Q: What does r2SCAN+rVV10 give for InTi3S6 (C2/m, #12)?
A: The shear modulus is 33 GPa and the Young's modulus is 76 GPa.

Q: What does r2SCAN give for AgMg4GaS6 (P3)?
A: The shear modulus is 20 GPa and the Young's modulus is 55 GPa.

Task: estimate the r2SCAN result for Cu5Al (P-62m).
Answer: shear modulus 56 GPa and Young's modulus 151 GPa

Task: estimate the r2SCAN+U result for Cu2Ti3O7 (P-1).
Answer: shear modulus 47 GPa and Young's modulus 128 GPa